{"formula": "cubic rubidium hexaiodostannate", "case": "CB electrons", "xc": "r²SCAN+SOC", "remark": "The undoped crystal's own electrons and holes change the coefficient by 10 μV/K or more up to 10¹⁸ per cm³ at 300 K, up to 10¹⁹ at 600 K and up to 10¹⁹ at 900 K, and the second set's often at heavier doping and lower temperature too. Those values hang on the gap, and on giving electrons and holes the same relaxation time. r2SCAN usually makes a gap too narrow. HSE06 gives these bands a gap of 0.56 eV", "S at carrier concentration 1e+18 cm⁻³ and T = 600 K [uV/K]": -91, "S at carrier concentration 1e+19 cm⁻³ and T = 600 K [uV/K]": -138, "S at carrier concentration 1e+20 cm⁻³ and T = 600 K [uV/K]": -82}
{"formula": "CdSnSbP", "sg": "Cc", "case": "holes", "xc": "r²SCAN+SOC", "remark": "The undoped crystal's own electrons and holes change the coefficient by 10 μV/K or more up to 10¹⁸ per cm³ at 600 K and up to 10¹⁹ at 900 K, and the second set's often at heavier doping and lower temperature too. Those values, of which some even have their sign reversed, hang on the gap, and on giving electrons and holes the same relaxation time. r2SCAN usually makes a gap too narrow. HSE06 gives these bands a gap of 0.56 eV", "S at carrier concentration 1e+18 cm⁻³ and T = 600 K [uV/K]": 165, "S at carrier concentration 1e+19 cm⁻³ and T = 600 K [uV/K]": 316, "S at carrier concentration 1e+20 cm⁻³ and T = 600 K [uV/K]": 172, "S at carrier concentration 1e+21 cm⁻³ and T = 600 K [uV/K]": 73}